{"formula": "monoclinic Ga3In2P2As3", "sg": "Cm", "case": "v_Ga^{×} center (next to 2 As and 2 P), calculated in a cell of 30 atoms", "xc": "DFT (PBEsol)", "average nearest-neighbor outward relaxation at the defect site [Å]": -0.261, "largest displacement of a host atom [Å]": 0.284}
{"formula": "trigonal ZnMg2O3", "sg": "P-3m1", "case": "v_O^{×} center (next to 6 Mg), calculated in a cell of 24 atoms", "xc": "DFT (PBE)", "average nearest-neighbor outward relaxation at the defect site [Å]": 0.016, "largest displacement of a host atom [Å]": 0.017}
{"formula": "trigonal AlInPSb", "sg": "P3m1", "case": "v_P^{×} center, calculated in a cell of 36 atoms", "xc": "DFT (PBEsol)", "average nearest-neighbor outward relaxation at the defect site [Å]": -0.338, "largest displacement of a host atom [Å]": 0.738}
{"formula": "tetragonal Ge2SiN4", "sg": "I-42d", "case": "v_N^{×} center, calculated in a cell of 28 atoms", "xc": "DFT (PBEsol)", "average nearest-neighbor outward relaxation at the defect site [Å]": -0.080, "largest displacement of a host atom [Å]": 0.135}
{"formula": "tetragonal AlLi", "sg": "I41/amd", "case": "v_Al^{×} center, biaxially strained by -0.75% in the (001) plane, cell of 32 atoms", "xc": "DFT (PBEsol)", "average nearest-neighbor outward relaxation at the defect site [Å]": -0.204, "largest displacement of a host atom [Å]": 0.389}
{"formula": "monoclinic TiHfO4", "sg": "C2/m", "case": "v_O^{×} center (site 2 of 4), calculated in a cell of 36 atoms", "xc": "DFT (PBEsol)", "average nearest-neighbor outward relaxation at the defect site [Å]": -0.019, "largest displacement of a host atom [Å]": 0.171}
{"formula": "AlTa3C2 MAX phase", "case": "C_Al^{×} center, calculated in a cell of 48 atoms", "xc": "r2SCAN meta-GGA", "average nearest-neighbor outward relaxation at the defect site [Å]": -0.057, "largest displacement of a host atom [Å]": 0.122}
{"formula": "cubic Co4NbTi", "sg": "F-43m", "case": "Ti_Nb^{×} center, calculated in a cell of 24 atoms", "xc": "DFT (PBEsol)", "average nearest-neighbor outward relaxation at the defect site [Å]": -0.010, "largest displacement of a host atom [Å]": 0.028}
{"formula": "tetragonal AuSrSi3", "sg": "I4mm", "case": "v_Sr^{×} center, calculated in a cell of 25 atoms", "xc": "r2SCAN meta-GGA", "average nearest-neighbor outward relaxation at the defect site [Å]": -0.033, "largest displacement of a host atom [Å]": 0.089}
{"formula": "cubic MoSBr", "sg": "F-43m", "case": "v_Br^{×} center, calculated in a cell of 24 atoms", "xc": "DFT (PBE)", "average nearest-neighbor outward relaxation at the defect site [Å]": 0.047, "largest displacement of a host atom [Å]": 0.089}
{"formula": "Zn2SSe", "sg": "P3m1", "case": "neutral Se-on-S antisite, 36-atom cell", "xc": "DFT (PBEsol)", "average nearest-neighbor outward relaxation at the defect site [Å]": 0.087, "largest displacement of a host atom [Å]": 0.090}
{"formula": "tetragonal Al4CuPt", "sg": "I422", "case": "v_Al^{×} center, calculated in a cell of 24 atoms", "xc": "DFT (PBEsol)", "average nearest-neighbor outward relaxation at the defect site [Å]": -0.021, "largest displacement of a host atom [Å]": 0.185}
{"formula": "C38-type AlMnGe", "case": "Mn_Al^{×} center, calculated in a cell of 24 atoms", "xc": "DFT (PBEsol)", "average nearest-neighbor outward relaxation at the defect site [Å]": -0.025, "largest displacement of a host atom [Å]": 0.087}
{"formula": "tetragonal RuTaN", "sg": "P4/nmm", "case": "Ru_Ta^{×} center, calculated in a cell of 24 atoms", "xc": "DFT (PBE)", "average nearest-neighbor outward relaxation at the defect site [Å]": 0.097, "largest displacement of a host atom [Å]": 0.347}
{"formula": "rhombohedral Al3Ga4Sb7", "sg": "R3m", "case": "Sb_Ga^{×} center (site 4 of 4), calculated in a cell of 42 atoms", "xc": "r2SCAN meta-GGA", "average nearest-neighbor outward relaxation at the defect site [Å]": 0.270, "largest displacement of a host atom [Å]": 0.291}
{"formula": "LaIrSi3", "sg": "I4mm", "case": "neutral La vacancy, 25-atom cell", "xc": "DFT (PBEsol)", "average nearest-neighbor outward relaxation at the defect site [Å]": -0.045, "largest displacement of a host atom [Å]": 0.098}
{"formula": "monoclinic Mo3NbAs4", "sg": "Pm", "case": "v_Mo^{×} center (site 1 of 3), -1% biaxial strain in the (001) plane of the ordered structure, 32-atom supercell", "xc": "DFT (PBEsol)", "average nearest-neighbor outward relaxation at the defect site [Å]": -0.092, "largest displacement of a host atom [Å]": 0.173}
{"formula": "monoclinic LiCsH4SO5", "sg": "Cm", "case": "v_O^{×} center (site 1 of 4), calculated in a cell of 24 atoms", "xc": "DFT (PBE)", "average nearest-neighbor outward relaxation at the defect site [Å]": -0.610, "largest displacement of a host atom [Å]": 0.686}
{"formula": "monoclinic AlB4P5", "sg": "Cm", "case": "v_B^{×} center (site 3 of 4), calculated in a cell of 30 atoms", "xc": "DFT (PBE)", "average nearest-neighbor outward relaxation at the defect site [Å]": -0.043, "largest displacement of a host atom [Å]": 0.192}
{"formula": "monoclinic Mg4Se3Te", "sg": "Cm", "case": "v_Mg^{×} center (site 2 of 4), calculated in a cell of 32 atoms", "xc": "DFT (PBEsol)", "average nearest-neighbor outward relaxation at the defect site [Å]": -0.344, "largest displacement of a host atom [Å]": 0.714}
{"formula": "rhombohedral Zn4MgO5", "sg": "R-3m", "case": "v_O^{×} center (site 1 of 3), calculated in a cell of 40 atoms", "xc": "r2SCAN meta-GGA", "average nearest-neighbor outward relaxation at the defect site [Å]": -0.033, "largest displacement of a host atom [Å]": 0.131}
{"formula": "TiNi2Al", "sg": "Fm-3m", "case": "neutral Ti vacancy, 32-atom cell", "xc": "DFT (PBEsol)", "average nearest-neighbor outward relaxation at the defect site [Å]": 0.032, "largest displacement of a host atom [Å]": 0.048}
{"formula": "tetragonal HfO2", "case": "v_Hf^{×} center, calculated in a cell of 24 atoms", "xc": "DFT (PBEsol)", "average nearest-neighbor outward relaxation at the defect site [Å]": 0.065, "largest displacement of a host atom [Å]": 0.269}
{"formula": "cubic Laves phase Cr2Nb", "case": "Nb_Cr^{×} center, calculated in a cell of 24 atoms", "xc": "DFT (PBEsol)", "average nearest-neighbor outward relaxation at the defect site [Å]": 0.078, "largest displacement of a host atom [Å]": 0.078}
{"formula": "hexagonal Ag3As", "sg": "P63cm", "case": "v_Ag^{×} center (site 3 of 4), calculated in a cell of 24 atoms", "xc": "DFT (PBEsol)", "average nearest-neighbor outward relaxation at the defect site [Å]": -0.029, "largest displacement of a host atom [Å]": 0.333}
{"formula": "tetragonal AlLaO3", "sg": "I4/mcm", "case": "v_Al^{×} center, calculated in a cell of 40 atoms", "xc": "DFT (PBE)", "average nearest-neighbor outward relaxation at the defect site [Å]": 0.124, "largest displacement of a host atom [Å]": 0.168}
{"formula": "hexagonal Ag3Au", "sg": "P-6m2", "case": "v_Au^{×} center, calculated in a cell of 36 atoms", "xc": "DFT (PBEsol)", "average nearest-neighbor outward relaxation at the defect site [Å]": -0.045, "largest displacement of a host atom [Å]": 0.056}
{"formula": "reidite (ZrSiO4)", "case": "Si_Zr^{×} center, calculated in a cell of 24 atoms", "xc": "r2SCAN meta-GGA", "average nearest-neighbor outward relaxation at the defect site [Å]": -0.054, "largest displacement of a host atom [Å]": 0.373}
{"formula": "Bi13O20", "sg": "I23", "case": "neutral O vacancy (3-fold site), 33-atom cell", "xc": "r2SCAN meta-GGA", "average nearest-neighbor outward relaxation at the defect site [Å]": 0.216, "largest displacement of a host atom [Å]": 0.286}
{"formula": "RbLaS2", "sg": "R-3m", "case": "neutral La vacancy, 28-atom cell", "xc": "DFT (PBEsol)", "average nearest-neighbor outward relaxation at the defect site [Å]": 0.267, "largest displacement of a host atom [Å]": 0.275}
{"formula": "trigonal Ga5InP5As", "sg": "P3m1", "case": "As_In^{×} center, calculated in a cell of 48 atoms", "xc": "DFT (PBE)", "average nearest-neighbor outward relaxation at the defect site [Å]": 0.009, "largest displacement of a host atom [Å]": 0.126}
{"formula": "CdHfO3", "sg": "R3c", "case": "neutral O vacancy, 70-atom cell", "xc": "DFT (PBEsol)", "average nearest-neighbor outward relaxation at the defect site [Å]": -0.087, "largest displacement of a host atom [Å]": 0.622}